DFT results

formula, symmetry, system, functional, remark, perpendicular strain ε_⊥ along the (001) normal [%]
FeMnNbSc, #131, +1.5% equibiaxial strain in (001), GGA-PBEsol, -, -0.976
Ca4Mg4Si3Ge, I4mm, +0.5% biaxial strain in the (001) plane, HSE, -, -0.327
Ag2SmGe2, #139, -2% equibiaxial strain in (001), GGA-PBEsol, -, 1.938
Pt3OsY2Si4, #115, -2.4% equibiaxial strain in (001), r²SCAN, -, 2.646
ordered Zn0.2Hg0.8Se0.4Te0.6, #119, -1% equibiaxial strain in (001), r²SCAN, -, 1.363
ZnPt3Sc4, #123, +1.6% equibiaxial strain in (001), r²SCAN, -, -1.648
chalcopyrite cadmium tin arsenide, -, -1.5% equibiaxial strain in (001), r²SCAN, -, 1.780
CuSrSeF, #129, +1.5% equibiaxial strain in (001), r²SCAN, -, -1.695
ZnCu2O4, #88, -2.4% equibiaxial strain in (001), r²SCAN, -, 1.692
CuCdGe2As4, I-4, -1.2% biaxial strain in the (001) plane, r²SCAN, -, 1.529
SrTiO3, I4/m, -2% biaxial strain in the (001) plane, GGA-PBEsol, -, 1.125
ZnBaSb2, #129, +2.4% equibiaxial strain in (001), r²SCAN, -, -2.080
AgPd8, #139, +1.2% equibiaxial strain in (001), r²SCAN, -, -1.815
barium iron tantalate (Ba2FeTaO6), #123, +0.8% equibiaxial strain in (001), r²SCAN, not the ground state, -0.761
NiCoFe14, #139, -1% equibiaxial strain in (001), GGA-PBEsol, -, 1.093
Pt2NbLi, #123, +2% equibiaxial strain in (001), r²SCAN, -, -2.446
Cu3Ni4, #139, -0.75% equibiaxial strain in (001), r²SCAN, -, 0.979
MgRhCo2C, P4/mmm, +1.5% biaxial strain in the (001) plane, GGA-PBEsol, -, -0.697
Al3B2Sb5, #119, -3% equibiaxial strain in (001), HSE, -, 2.260
strontium metatantalate (SrTa2O6), #123, +2% equibiaxial strain in (001), HSE, -, -0.961
WUN4, #123, +1% equibiaxial strain in (001), r²SCAN, -, -0.472
Sn4ZnPt3La2, #115, -1.5% equibiaxial strain in (001), r²SCAN, -, 2.402
CuAu3Sc4, #123, +1.5% equibiaxial strain in (001), r²SCAN, -, -1.526
Ni3CoHf4Ge4, #121, -1% equibiaxial strain in (001), r²SCAN, -, 0.750
Cu2Sb-type manganese aluminum germanide, #129, -1.5% equibiaxial strain in (001), GGA-PBEsol, -, 0.933
SrPtGe3, I4mm, -4.5% biaxial strain in the (001) plane, r²SCAN, -, 4.533
Fe5CoRh2, I4/mmm, -2.25% biaxial strain in the (001) plane, GGA-PBEsol, -, 2.764
RuCaO4, #141, -1% equibiaxial strain in (001), r²SCAN, -, 0.606
CrPt12Zn3, P4/mmm, -1% biaxial strain in the (001) plane, r²SCAN, -, 1.206
Ga5Mn2, #127, -3% equibiaxial strain in (001), r²SCAN, -, 1.162
chalcopyrite magnesium silicon nitride, -, -1.2% equibiaxial strain in (001), GGA-PBEsol, -, 1.887
Al5Ni3PtCo, #107, +3% equibiaxial strain in (001), r²SCAN, -, -4.743